{"compound": "BaBi2Mo4O16", "space_group": "C2/c, monoclinic", "method": "DFT-r2SCAN", "rms displacement of Mo along the a axis at 298 K [angstrom]": 0.090, "rms displacement u_rms of Mo along [010] at T = 298 K [angstrom]": 0.094, "298 K rms displacement ⟨u_c²⟩^(1/2) of molybdenum atoms [angstrom]": 0.099, "rms displacement of O along the a axis at 298 K [angstrom]": 0.118, "rms displacement u_rms of O along [010] at T = 298 K [angstrom]": 0.117, "298 K rms displacement ⟨u_c²⟩^(1/2) of oxygen atoms [angstrom]": 0.121}
{"compound": "Ag2FeSnSe4", "space_group": "Pmn21, orthorhombic", "method": "r²SCAN+rVV10", "rms displacement of Sn along the a axis at 298 K [angstrom]": 0.124, "rms displacement u_rms of Sn along [010] at T = 298 K [angstrom]": 0.131, "298 K rms displacement ⟨u_c²⟩^(1/2) of tin atoms [angstrom]": 0.124, "rms displacement of Se along the a axis at 298 K [angstrom]": 0.150, "rms displacement u_rms of Se along [010] at T = 298 K [angstrom]": 0.137, "298 K rms displacement ⟨u_c²⟩^(1/2) of selenium atoms [angstrom]": 0.137}
{"compound": "MgSnN2 (magnesium tin nitride)", "space_group": "Pna21, orthorhombic", "method": "DFT-r2SCAN", "rms displacement of N along the a axis at 298 K [angstrom]": 0.072, "rms displacement u_rms of N along [010] at T = 298 K [angstrom]": 0.071, "298 K rms displacement ⟨u_c²⟩^(1/2) of nitrogen atoms [angstrom]": 0.074}
{"compound": "BiSbS3", "space_group": "Pnma, orthorhombic", "method": "r²SCAN+rVV10", "rms displacement of Bi along the a axis at 298 K [angstrom]": 0.127, "rms displacement u_rms of Bi along [010] at T = 298 K [angstrom]": 0.109, "298 K rms displacement ⟨u_c²⟩^(1/2) of bismuth atoms [angstrom]": 0.158, "rms displacement of Sb along the a axis at 298 K [angstrom]": 0.138, "rms displacement u_rms of Sb along [010] at T = 298 K [angstrom]": 0.121, "298 K rms displacement ⟨u_c²⟩^(1/2) of antimony atoms [angstrom]": 0.138}
{"compound": "alpha-PbAlO(BO3)", "method": "DFT-r2SCAN", "rms displacement of B along the a axis at 298 K [angstrom]": 0.078, "rms displacement u_rms of B along [010] at T = 298 K [angstrom]": 0.065, "298 K rms displacement ⟨u_c²⟩^(1/2) of boron atoms [angstrom]": 0.073, "rms displacement of O along the a axis at 298 K [angstrom]": 0.091, "rms displacement u_rms of O along [010] at T = 298 K [angstrom]": 0.066, "298 K rms displacement ⟨u_c²⟩^(1/2) of oxygen atoms [angstrom]": 0.080}
{"compound": "L10 TiGa", "space_group": "P4/mmm", "method": "DFT-r2SCAN", "298 K rms displacement ⟨u_c²⟩^(1/2) of titanium atoms [angstrom]": 0.074, "rms displacement of Ti perpendicular to c at 298 K [angstrom]": 0.070, "298 K rms displacement ⟨u_c²⟩^(1/2) of gallium atoms [angstrom]": 0.066, "rms displacement of Ga perpendicular to c at 298 K [angstrom]": 0.079}
{"compound": "LaAl(BO3)2", "space_group": "R-3, rhombohedral", "method": "DFT-r2SCAN", "298 K rms displacement ⟨u_c²⟩^(1/2) of oxygen atoms [angstrom]": 0.103, "rms displacement of O perpendicular to c at 298 K [angstrom]": 0.084}
{"compound": "GeSi2Se6", "space_group": "C2/c", "method": "r²SCAN+rVV10", "rms displacement of Se along the a axis at 298 K [angstrom]": 0.121, "rms displacement u_rms of Se along [010] at T = 298 K [angstrom]": 0.124, "298 K rms displacement ⟨u_c²⟩^(1/2) of selenium atoms [angstrom]": 0.120}
{"compound": "Ba2WO3F4", "space_group": "Cc, monoclinic", "method": "DFT-r2SCAN", "rms displacement of O along the a axis at 298 K [angstrom]": 0.112, "rms displacement u_rms of O along [010] at T = 298 K [angstrom]": 0.107, "298 K rms displacement ⟨u_c²⟩^(1/2) of oxygen atoms [angstrom]": 0.107, "rms displacement of F along the a axis at 298 K [angstrom]": 0.127, "rms displacement u_rms of F along [010] at T = 298 K [angstrom]": 0.116, "298 K rms displacement ⟨u_c²⟩^(1/2) of fluorine atoms [angstrom]": 0.121}
{"compound": "AgCu2NbSe4", "space_group": "P-42m, tetragonal", "method": "r²SCAN+rVV10", "298 K rms displacement ⟨u_c²⟩^(1/2) of selenium atoms [angstrom]": 0.117, "rms displacement of Se perpendicular to c at 298 K [angstrom]": 0.110}
{"compound": "K3ZrIr2O9", "space_group": "P63/mmc", "method": "DFT-r2SCAN", "298 K rms displacement ⟨u_c²⟩^(1/2) of potassium atoms [angstrom]": 0.128, "rms displacement of K perpendicular to c at 298 K [angstrom]": 0.105, "298 K rms displacement ⟨u_c²⟩^(1/2) of zirconium atoms [angstrom]": 0.069, "rms displacement of Zr perpendicular to c at 298 K [angstrom]": 0.067, "298 K rms displacement ⟨u_c²⟩^(1/2) of iridium atoms [angstrom]": 0.061, "rms displacement of Ir perpendicular to c at 298 K [angstrom]": 0.059}
{"compound": "Rb2WS4 (rubidium tetrathiotungstate)", "space_group": "Pnma, orthorhombic", "method": "r²SCAN+rVV10", "rms displacement of S along the a axis at 298 K [angstrom]": 0.158, "rms displacement u_rms of S along [010] at T = 298 K [angstrom]": 0.166, "298 K rms displacement ⟨u_c²⟩^(1/2) of sulfur atoms [angstrom]": 0.174}